Crystal  Space group  Case  Theory  Remark  Magnetic moment [μB per atom]
monoclinic Mn2CoO6  C2/m, #12  -  r2SCAN+rVV10  not the ground state  0.8
monoclinic Ti3Co2Ni2Zn  Cm, #8  -  DFT-r2SCAN  -  0.5
Ho2CP2O2  C2/m  -  DFT-PBEsol  -  1.1
MnAu2Zn  -  slab cut parallel to the (110) plane, thickness ≈ 9 Å, Pd substituted for the outermost Au  DFT-PBEsol  -  1.1
ErHCl  R-3m  sheet, 1 layer  rVV10+SOC  -  0.8
tetragonal Co4Ni5  I4/mmm, #139  (1 0 0)-oriented surface, 7.4 Å thick film  DFT-HSE06  -  1.3
trigonal Cs2SrMnBr6  P-3m1, #164  -  r2SCAN+rVV10  -  0.5
FePtNi  -  slab cut parallel to the (100) plane, approximately 8 Å thick, indexed in the ordered unit cell, with Co on the outermost Fe sites  DFT-HSE06  -  1.4
tetragonal Hf5Mn4Ga  P4/mmm, #123  (1 1 0)-oriented surface, 8.9 Å thick film  DFT-PBEsol  -  0.5
Ti3Au4  I4/mmm  (100) surface, 6.7 Å film  DFT-r2SCAN  doubtful  0.3
tetragonal ScNbCo2  P4/mmm, #123  (1 1 0)-oriented surface, 4.3 Å thick film  DFT-r2SCAN  -  0.1
Y2Fe3Al  P63/mmc  -  DFT (LDA)  -  0.8
orthorhombic Ni3Fe3Cu2  Cmmm, #65  -  DFT-r2SCAN  -  1.4
CeZn2Al2  I4/mmm  (100) surface, 6.2 Å film  DFT-PBEsol  doubtful  0.1
hexagonal manganese disulfide (MnS2)  P63mc, #186  2D sheet, layer count 2  DFT (LDA)  -  0.9
Mn3Pt2Ni5  Pmmm  -  DFT (LDA)  -  1.3
tetragonal MoNi8  I4/mmm, #139  (1 0 0)-oriented surface, 7.4 Å thick film  DFT-r2SCAN  -  0.3
rhombohedral IrCo  R-3m, #166  -  DFT-r2SCAN  -  1.0
tetragonal NbCrC2  P4/mmm, #123  -  BEEF-vdW  -  0.5
tetragonal uranium oxyselenide (UOSe)  P4/nmm, #129  (1 0 0)-oriented surface, 5.7 Å thick film  PBEsol+SOC  -  0.5
orthorhombic Zr3TiFe4H4  Fmm2, #42  -  DFT-r2SCAN  doubtful  0.4
rhombohedral IrRhCoNi  R3m, #160  (11-20)-oriented surface, 3.9 Å thick film  DFT-r2SCAN  -  1.0
hexagonal HCoOCl  P63mc, #186  (11-20)-oriented surface, 8.2 Å thick film  r2SCAN+rVV10  -  0.8
monoclinic CoFCl  P21/m, #11  2D sheet, thickness 1 layer  PBEsol+SOC  -  1.0